DFT results

Within PBE, a sheet of Sr5SnO6 is found to have a m_h* (harmonic average over directions) of 2.485 m₀ and an average in-plane Young's modulus Y_2D of 28.69 N/m.
Within PW91, rutile (TiO2) is found to have a m_h* (harmonic average over directions) of 3.563 m₀. Measurements on TiO2 (anatase, I41/amd) find a hole mass of 0.8 m_e (298 K).
Within PBE, spinel Lu2CdSe4 (+1% biaxial strain parallel to (110)) is found to have a m_h* (harmonic average over directions) of 0.281 m₀, a strain energy E_s of 1.779 meV/atom and an avg. in-plane stress (+ = tension) of 0.898 GPa.
Within vdW-DF-cx, rhombohedral BaTiO3 (space group R3m) (+2.4% biaxial strain in the (0001) plane) is found to have a m_h* (harmonic average over directions) of 1.326 m₀, a strain energy E_s of 14.81 meV/atom and an avg. in-plane stress (+ = tension) of 7.240 GPa.